First-principles data

r2SCAN+rVV10 gives sodium silver strontium bromide (Na$_{2}$AgSrBr$_{5}$) [Cmc2$_{1}$] a V$_{zz}$ at the Ag nucleus of -5.27 ×10²¹ V/m², an electric field gradient asymmetry η at the silver nucleus of 0.00, a V$_{zz}$ at the Sr nucleus of 1.97 ×10²¹ V/m², an electric field gradient asymmetry η at the strontium nucleus of 0.83, a modulus of the strontium nuclear quadrupole coupling e²Qq/h of 14.5 MHz and a highest nuclear quadrupole resonance frequency of strontium of 2.28 MHz.